DFT results

HSE06-D3(BJ)//r2SCAN+rVV10 gives the ligand transfer F* + NbCl5 → Cl* + NbFCl4, which hands Cl to a top Ga atom (originally bonded to 3 F and 2 O) on fluorinated β-Ga$_{2}$O$_{3}$ (010) surface with an F coverage of 11.6 nm⁻² (1.37 nm² supercell) (remark: not checked against measurements; the surface is metastable, as it has a lower form) an energy of the lowest-energy bound state located relative to the separated reactants of -2.62 eV.